Calculated properties

With MS1, we obtain for Na2Zn2AsP (P-4m2) a V/N of 20 Å³/atom.

Calculations on tetragonal VCu₈ (I4/mmm) (+4.5% uniaxial strain along [001]) with PBEsol (remark: not the ground state) yield an average Poisson strain of -1.741 %.

With PET-OMAD-S (machine-learned potential), we obtain for tetragonal Rb₂SrCdBi₂ (P4̄m2) a VRH shear modulus G of 9.17 GPa, a Young's modulus (Voigt–Reuss–Hill average) of 23.26 GPa, a c11 of 31.02 GPa, a c12 of 11.22 GPa, a c13 of 10.12 GPa and a c33 of 26.05 GPa.

With SevenNet-0 (machine-learned potential), we obtain for trigonal Hf₄Si₂CP (P3̄m1) a V/N of 17 Å³/atom.

Calculations on orthorhombic Mn₃FeCo₂Ni₆ (Pmm2) (+2% biaxial strain in the (001) plane) with HSE06 yield a net magnetic moment μ of 1.8 μ_B/atom.

Calculations on hexagonal Hg₂NCl (P6₃/mmc) with r²SCAN yield an E_form of 0.1 eV atom⁻¹.

Calculations on orthorhombic MnFe₈Pt₂Pd (Amm2) with MACE-MPA-0 (machine-learned potential) (remark: not the ground state; without LO-TO splitting) yield a highest phonon wavenumber at q = 0 (without LO–TO splitting) of 221 1/cm.

Measurements on CsSnI2Br (phase not stated) find an optical gap of 1.37 eV (Tauc plot). With r²SCAN, we obtain for CsSnI2Br (Pmmm) (started as Pmmm) a calculated bandgap of 1.8 eV.